First-principles data

[DFT-r2SCAN] LiBa3RuIrO9 [P63mc]: electric field gradient Vzz at Li = 0.024 ×10²¹ V/m², Li quadrupolar asymmetry parameter ηQ = 0.00, size of the Li NMR quadrupolar coupling CQ = 0.023 MHz, highest ν_NQR(Li) = 0.012 MHz, electric field gradient Vzz at Ru = -1.91 ×10²¹ V/m², Ru quadrupolar asymmetry parameter ηQ = 0.00
[DFT-r2SCAN] Ta2Mn [Cmcm]: electric field gradient Vzz at Mn = 1.13 ×10²¹ V/m², Mn quadrupolar asymmetry parameter ηQ = 0.55, size of the Mn NMR quadrupolar coupling CQ = 9.06 MHz, highest ν_NQR(Mn) = 2.58 MHz
[DFT-r2SCAN] V4GaC2 [Cmcm]: electric field gradient Vzz at Ga = 1.88 ×10²¹ V/m², Ga quadrupolar asymmetry parameter ηQ = 0.67, size of the Ga NMR quadrupolar coupling CQ = 7.76 MHz, highest ν_NQR(Ga) = 4.16 MHz, electric field gradient Vzz at C = -0.44 ×10²¹ V/m², C quadrupolar asymmetry parameter ηQ = 0.61
[r²SCAN+rVV10] La3SnAs [Pnma]: electric field gradient Vzz at Sn = -4.38 ×10²¹ V/m², Sn quadrupolar asymmetry parameter ηQ = 0.99, electric field gradient Vzz at As = 5.78 ×10²¹ V/m², As quadrupolar asymmetry parameter ηQ = 0.31, size of the As NMR quadrupolar coupling CQ = 43.4 MHz, highest ν_NQR(As) = 22.1 MHz